Calculated properties

- Al3Ni (C2/m), +2% [100] uniaxial strain: PBEsol average DOS within approximately ±0.2 eV of the Fermi level 0.475 states/eV per atom, average v_F 6.740 10⁵ m/s, elastic strain energy 0.591 meV atom⁻¹, uniaxial stress (tension positive) 0.692 GPa
- KLiS (P4/nmm): GW (G0W0@LDA) computed VBM–CBM gap 4.96 eV
- Sr2RuGaO6 (Fm-3m): PBEsol (remark: not the ground state) Poisson's ratio (Hill) 0.275, longitudinal wave velocity of the polycrystalline aggregate 6.896 km s⁻¹, polycrystalline transverse sound velocity 3.843 km s⁻¹, Debye temperature derived from elastic moduli 560.0 K
- Fe3Ni (P63/mmc): r²SCAN (remark: not the ground state) net magnetization 2.35 μ_B/atom
- AlHg2LiSe4 (I-4): PBEsol hole effective mass (harmonic mean over directions) 0.314 m0, Hill-averaged shear modulus G_H 15.65 GPa, Hill Young's modulus E_H 41.99 GPa, elastic constant C11 56.83 GPa, elastic constant C12 38.93 GPa
- CdSeSn4Te4 (I4mm): PBEsol average DOS within approximately ±0.2 eV of the Fermi level 0.134 states/eV per atom
- Al2Fe3Pb (P-6m2): r²SCAN mass per unit volume 7.214 g/cm3, mean NN distance 2.521 angstrom, a-axis lattice constant 5.077 angstrom, lattice parameter c 4.421 angstrom, ⟨d_NN⟩ (Al site, 6-fold coordination) 2.578 angstrom
- Mg2Pb3S3Se2 (R-3m), ε_biax = -2% in the (10-10) plane: HSE06 computed VBM–CBM gap 0.96 eV
- Au3LiY4 (P4/mmm), ε_biax = +2.4% in the (001) plane: HSEsol (remark: without LO-TO splitting) top zone-centre optical mode 329 cm-1
- CHf3N3Nb (Pmm2): PET-OMAD-S (machine-learned potential) K_0 265 GPa
- Au3PSSe3 (Cm): PET-OMat-S (machine-learned potential) formation energy from the elements 0.02 eV per atom
- In2N4ScY (P-42m): r²SCAN formation energy from the elements -0.91 eV per atom